murdochite-type Ni₆MnO₈ (space group Fm3̄m) was studied in r2SCAN+U, where its largest atomic moment equals 2.66 μB and its lead of parallel spins over the best other order equals -93 meV per magnetic atom.